Simulation summary

We ran r2SCAN+rVV10 on tetragonal HfO4Sn2 [P42/mbc] and found that its magnetic moment is 0.0 μB per atom.